First-principles data

We ran HSE06 on the hexagonal RbCaCO3F(11-20) surface (P-6m2, no. 187) (5.1-Å-thick slab) and found that its computed smallest direct gap is 5.308 eV.
When the (110) surface of NaCdAs (F-43m) (9.2 Å film) is calculated with r2SCAN+rVV10, the computed smallest direct gap is 0.565 eV.